Simulation summary

ordered Hf0.5Zr0.5O2 [Pc], uniaxially strained by -1% along [010] by DFT (r2SCAN) => theoretical bandgap 4.45 eV
ordered Sc0.5In0.125Al0.25Ga0.125N [P2/m], +2% [010] uniaxial strain, lateral dimensions fixed by r2SCAN+rVV10 => average electron effective mass 0.34 m_e
ordered Cs0.5Rb0.5GeI3 [Pm] by PET-MAD-S 1.6 (machine-learned potential) => K0 8 GPa
PbSnO2S [P4/mmm] by hybrid DFT (HSE06) => theoretical bandgap 0.00 eV
ordered GaTe0.25Se0.25S0.5, atomically thin sheet by PBE0@PBE => theoretical bandgap 2.88 eV
CaCdF4 [P4/mmm] by PET-OMAD-S+D3(BJ) (machine-learned potential) => lowest optical phonon frequency at Γ (imaginary shown as negative) 119.5 cm-1
HgSbSe2 [R-3m] by SevenNet-0 (machine-learned potential) => elastic modulus C44 7.50 GPa, Poisson's ratio (Hill) 0.405, aggregate compressional wave velocity VP 2.878 km s⁻¹, polycrystalline transverse sound velocity 1.149 km s⁻¹, θD from elastic constants 130.9 K
Ni4PtGe [P-6m2] by DFT (r2SCAN) => D(E) averaged from about 0.2 eV below to about 0.2 eV above EF 1.185 states/eV per atom
ReFePt2 [Pmmm] by DFT (r2SCAN) (remark: not the ground state; doubtful: it includes the strain energy of another functional's geometry) => ΔHf -0.09 eV/atom
Mg2SnBr6, sheet by PW91 => ionisation energy 6.47 eV
B2 SiRu by revTPSS => D(E) averaged from about 0.2 eV below to about 0.2 eV above EF 0.141 states/eV per atom
zinc-blende zirconium carbide by revPBE => theoretical direct band gap 0.558 eV
TiCoCu2 [P4mm] by EAM (force field) (remark: doubtful: it relaxed to a cell whose proportions differ from the given one's by over 8%) => elastic modulus C11 111.1 GPa, elastic modulus C12 118.7 GPa, elastic modulus C13 102.7 GPa, elastic modulus C33 125.2 GPa, elastic modulus C44 81.18 GPa
HfSi7C8 [P3m1] by GFN1-xTB (tight binding) => theoretical bandgap 1.10 eV
CdI2-type magnesium bromide [P-3m1], -0.5% isotropic strain within the (0001) plane by PBE+D3(BJ) => total energy per atom referenced to zero strain 0.367 meV/atom, mean in-plane normal stress in the tension-positive convention -0.377 GPa
TaNb2AsO10 [Pm], P = 16 GPa by DFT (PBEsol) => reciprocal of the direction-averaged inverse hole effective mass 1.608 m_e
ordered W0.25Mo0.75O3 [Pm] by rVV10 => atomic volume 12.9 Å³/atom
ordered Mg0.5Cd0.25Zn0.25O [P4/mmm] by DFT (PBEsol) => elastic modulus C33 250.7 GPa, elastic modulus C44 87.38 GPa, Poisson's ratio (Hill) 0.286, aggregate compressional wave velocity VP 6.822 km s⁻¹, polycrystalline transverse sound velocity 3.737 km s⁻¹, θD from elastic constants 564.5 K
cubic barium titanate, +2% isotropic strain within the (001) plane by DFT (PBE) => theoretical density 5.778 g/cm3, mean NN distance 2.187 angstrom, minimum first-shell distance around O 1.986 angstrom, distance from O to its farthest first-shell neighbor 2.054 angstrom, strain along the (001) plane normal -1.365 %; vs experiment: unstrained BaTiO3 (cubic, Pm-3m): density 6.02 g/cm³
PtPdNi2Si4 [Pm] by DFT (PBEsol) => D(E) averaged from about 0.2 eV below to about 0.2 eV above EF 0.253 states/eV per atom
ordered ZnS0.5Se0.25Te0.25 [Pmm2], -2% isotropic strain within the (010) plane by DFT (PBEsol) => total energy per atom referenced to zero strain 7.253 meV/atom, mean in-plane normal stress in the tension-positive convention -2.534 GPa
ordered ZrGe0.5Si0.5S [P-4m2], +0.8% isotropic strain within the (001) plane by DFT (PBEsol) => atomic volume 17.1 Å³/atom
ordered W0.5Mo0.5Te2, atomically thin sheet by WC => theoretical direct band gap 1.062 eV
cesium germanium chloride [R3m] by DFT (PBEsol) => a-axis length 7.456 angstrom, theoretical density 3.509 g/cm3, mean NN distance 2.688 angstrom; vs experiment: CsGeCl3 (hexagonal): density 3.15 g/cm³ (298 K)
Sn4PtS10 [P-3m1], on the lattice of Sn4PtSe10 by hybrid DFT (HSE06) => theoretical bandgap 1.07 eV
ScSbSeTe2, sheet by DFT (r2SCAN) (remark: doubtful) => electron affinity (EA) 5.07 eV
ferroelectric orthorhombic hafnium oxide by PBE0@PBE => theoretical bandgap 7.03 eV; vs experiment: HfO2 (amorphous): band gap 5.7 eV (electron energy loss spectroscopy)
ZrSnTe4, sheet by MACE-MPA-0 (machine-learned potential) => ΔHf -0.51 eV/atom
cotunnite-type lead fluoride, +2.4% isotropic strain within the (001) plane by GLLB-SC => theoretical bandgap 7.04 eV; vs experiment: unstrained PbF2 (phase not stated): band gap 5.8 eV (300 K)
HgZnS2 [P3m1] by DFT (PBEsol) (remark: doubtful: so small a gap may close between the k-points) => theoretical bandgap 0.02 eV
ZrSnO4 [Cmmm], -1% isotropic strain within the (010) plane by DFT (PBEsol) => atomic volume 12.3 Å³/atom
ordered Mg0.5Zn0.5SiO3 [R3], uniaxially strained by -1.2% along [11-20] by rigid-ion Morse (force field) => atomic volume 9.1 Å³/atom